Crystal  Space group  Method  Remark  Result
Co5Ge7  I4mm  r2SCAN  -  imaginary part of the interband dielectric function at 0.5 eV 20; imaginary part of the interband dielectric function at 0.75 eV 27; imaginary part of the interband dielectric function at 1 eV 37; imaginary part of the interband dielectric function at 1.25 eV 28; imaginary part of the interband dielectric function at 1.5 eV 22; imaginary part of the interband dielectric function at 2 eV 19
ordered Ba₃Mg₀.₅Zn₀.₅  I4/mmm  r2SCAN  -  net magnetization 0.00 μB/atom
Al₂Pt₂MgLa  P3̄m1  r2SCAN  -  mean atomic volume 19.8 Å3/atom
Pt₅La₃  C2/m  r2SCAN  -  density of electronic states at εF 0.40 per eV per atom
Mg₄ScCa  C2/m  r2SCAN  -  plasma energy 4.12 eV; rms band velocity at the Fermi level 5.28 ×10⁵ m/s; product of resistivity and mean free path 16.1 ×10⁻¹⁶ Ω m²; plasma frequency along the direction where it is lowest 3.91 eV; maximum Drude plasma frequency 4.22 eV; product of bulk resistivity and mean free path (ρ0λ) along the optimal axis 14.0 ×10⁻¹⁶ Ω m²
BaPtAl2  R-3m  r2SCAN  -  Ba 5p orbital occupancy per atom 6.0; band center ε_5p − EF of occupied Ba states -13.97 eV; Pt 5d orbital occupancy per atom 9.1; band center ε_5d − EF of occupied Pt states -3.75 eV; Al 3p orbital occupancy per atom 2.5; band center ε_3p − EF of occupied Al states -2.95 eV
ScHfZnAl  P4mm  r2SCAN  -  imaginary part of the interband dielectric function at 0.5 eV 43; imaginary part of the interband dielectric function at 0.75 eV 28; imaginary part of the interband dielectric function at 1 eV 25; imaginary part of the interband dielectric function at 1.25 eV 30; imaginary part of the interband dielectric function at 1.5 eV 32; imaginary part of the interband dielectric function at 2 eV 25
Sr2AuO2F  R-3m  r2SCAN  -  Pugh's ratio B/G 4.58; longitudinal sound velocity 3.48 km s⁻¹; transverse acoustic velocity 1.43 km s⁻¹; average acoustic velocity 1.62 km s⁻¹; θD 180 K; κph,min 0.49 W/mK
Sr₃BCNCl₂  Pnma  r2SCAN  -  mean atomic volume 21.7 Å3/atom
Zn₄Rh₄Sr₃  I4̄3m  r2SCAN  metallic, and in good metals electrons carry most of the heat  Pugh's ratio B/G 2.21; longitudinal sound velocity 4.41 km s⁻¹; transverse acoustic velocity 2.35 km s⁻¹; average acoustic velocity 2.62 km s⁻¹; θD 283 K; κph,min 0.66 W/mK
YbMgAu  Pnma  r2SCAN  -  mean Bader basin volume V_Bader of Yb 18.3 Å3; mean Bader basin volume V_Bader of Mg 8.0 Å3; mean Bader basin volume V_Bader of Au 41.9 Å3
CH₄N₆  P2₁/c  r2SCAN+rVV10  -  electron effective mass m* 9.60 m0
Cs2Rb2IrO4  C2/m  r2SCAN  -  mean atomic volume 23.3 Å3/atom
InAu₂FeO₆  C2/c  r2SCAN+U  -  Pugh's ratio B/G 3.63; longitudinal sound velocity 5.08 km s⁻¹; transverse acoustic velocity 2.28 km s⁻¹; average acoustic velocity 2.57 km s⁻¹; θD 334 K; κph,min 1.0 W/mK
Zn₄Cu₂Y₃  C2/m  r2SCAN  metallic, and in good metals electrons carry most of the heat  Pugh's ratio B/G 2.63; longitudinal sound velocity 4.23 km s⁻¹; transverse acoustic velocity 2.13 km s⁻¹; average acoustic velocity 2.39 km s⁻¹; θD 264 K; κph,min 0.65 W/mK
C₂₃H₂₇BrO₄  P1  r2SCAN + spin-orbit coupling  -  spin-splitting energy ΔE (VB) 0.00 meV; conduction-band spin splitting 1 meV